Q: What does DFT-r2SCAN give for the (001) surface of MnAl3 (Cmcm) (remark: on (001), C next to Al, H to Al and Mn)?
A: The barrier to splitting gaseous CH4 in r2SCAN is 1.535 eV and the transition-state energy for splitting CH4 in r2SCAN is 1.54 eV.

Q: What does DFT-r2SCAN give for the (114) surface of HfVGe (I4/mmm)?
A: The work function is 3.99 eV.

Task: estimate the DFT-r2SCAN result for La2PdGa12 (P4/nbm).
Answer: energy of formation -0.50 eV per atom

Q: What does band alignment in G0W0 (on r2SCAN's bands) give for Pb2BrClF2 (1 1 0) (P4/nmm)?
A: The ionisation energy by G0W0 is 7.84 eV and the electron affinity by G0W0 is 3.16 eV.

Q: What does DFT-r2SCAN give for Zr4Al3Ge (Pmm2)?
A: The energy of formation is -0.62 eV per atom.

Task: estimate the DFT-r2SCAN result for TaNi9Sb2 (Pmmn).
Answer: density 10.68 g/cm³, energy above competing phases 47 meV/atom, cohesive energy 4.73 eV/atom and states at Fermi level 0.68 per eV per atom

Task: estimate the DFT-r2SCAN result for NiAs-type PtSn (11-20).
Answer: work function 4.64 eV

Q: What does DFT-r2SCAN give for Li2CaTiO4 (I-42m)?
A: The density is 3.10 g/cm³, the energy above competing phases is 25 meV/atom and the cohesive energy is 5.59 eV/atom.